[a mean-field microkinetic model on rev-vdW-DF2 (worse than guessing on published processes)] Ru growth on Ru(0001) by thermal ALD, half-cycle A: RuO4, half-cycle B: CO, doses: 10 Pa for 2 s then 100 Pa for 10 s, with 5 s purges (remark: this model missed its lab check; self-limited growth): net Ru atom uptake per ALD cycle at 100 °C = 3.8 atoms/nm², net Ru atom uptake per ALD cycle at 200 °C = 3.8 atoms/nm², net Ru atom uptake per ALD cycle at 300 °C = 3.6 atoms/nm², net Ru atom uptake per ALD cycle at 400 °C = 3.5 atoms/nm²